Calculated properties

Task: estimate the r2SCAN shifted to the HSE06 gap+SOC result for ordered Na1.5Li0.5NpN3 [#12].
Answer: long-wavelength index of refraction 2.70, high-frequency dielectric constant ε∞ 7.28, refractive index at 589 nm 3.05, optical birefringence (λ → ∞) 0.804, birefringence value (Δn) at λ = 589 nm 1.339 and direct optical absorption onset E_onset at 1 μm⁻¹ 1.88 eV

Task: estimate the r2SCAN result for FeNiAs [P4/nmm].
Answer: DOS at EF 0.69 per eV per atom

Q: What does r2SCAN give for AlGa2AuCa [#44]?
A: The n(Al 3p) per atom summed over filled states is 2.2 and the aluminum 3p band centre (filled states only, Fermi level at zero) is -3.74 eV.

Q: What does r2SCAN+rVV10 give for AlY6Sb2 [#189]?
A: The net magnetization is 0.27 T and the spin polarization P at the Fermi energy is -63 %.